DFT results

We ran DFT-PBEsol on CuPTe3 [P4_2/mnm, No. 136] (under biaxial strain of -0.75% in the (001) plane) and found that its electronic density of states near the Fermi level (within about 0.4 eV) is 0.478 states/eV per atom.
When W2Cu5Pt7Au2 [I-42m, No. 121] (lattice parameters set to W2Cu5Pt7Ni2 values) is calculated with DFT (r2SCAN), the electronic density of states near the Fermi level (within about 0.4 eV) is 0.574 states/eV per atom.